crystal  space group  functional  result
Ca1 Co1 Mn1 P2  No. 119  PBEsol  density of states within about 0.2 eV of the Fermi level 0.437 states/eV per atom; shear modulus (Hill average) 89.94 GPa; Young's modulus (Hill average) 210.4 GPa; elastic constant C11 294.9 GPa; elastic constant C12 83.41 GPa; elastic constant C13 55.57 GPa
Pt1 V5  No. 65  vdW-DF3-opt1  density of states within about 0.2 eV of the Fermi level 0.854 states/eV per atom